DFT results

According to HSE06, tetragonal In₂BAlN₄ (I-4, tetragonal) (under biaxial strain of -2% in the (001) plane) has a calculated lowest direct bandgap of 2.800 eV.